How well do first-principles methods describe Ba2Pb (Pnma)?

### Formation energy
| source | value | notes |
|---|---|---|
| r2SCAN | -0.745 eV/atom | calculated |
| PBE | -0.558 eV/atom | calculated |
| PET-OMAD-S (machine-learned potential) | -0.576 eV/atom | calculated |
| r2SCAN+rVV10 | -0.747 eV/atom | calculated |
| HSE06 | -0.676 eV/atom | calculated |
| expt. | -201 kJ/mol, or -0.694 eV/atom | formation enthalpy |